Simulation summary

crystal	space group	case	theory	remark	specific surface energy [J m⁻²]
V3WAl2C2	P3m1	(11-20) surface, 4.4 Å film	r2SCAN	-	2.78
NbRhCuIn	F-43m	(110) surface, 11.1 Å film	PET-OMat-S (machine-learned potential)	-	1.52
ScTiNi(10-10) slab	P-62m	t_film = 3.6 Å	SevenNet-0 (machine-learned potential)	-	1.67
Ga5P2As2Sb(100) slab	C2	t_film = 17.9 Å	HSE06	doubtful: it includes the strain energy of another functional's geometry	1.05
TaCoCuAl(110) slab	F-43m	t_film = 6.3 Å	MACE-MPA-0 (machine-learned potential)	-	1.94
TaNb4Se2S2(001) slab	C2/m	t_film = 13.9 Å	PET-OMat-S (machine-learned potential)	-	0.54
ordered Hg0.6Zn0.4Te(100) slab	I-4m2	t_film = 4.5 Å	r2SCAN+SOC	doubtful: it includes the strain energy of another functional's geometry	0.17
AuGa2	Fm-3m	(111) surface, 10.5 Å film	r2SCAN+rVV10	doubtful: it includes the strain energy of another functional's geometry	0.95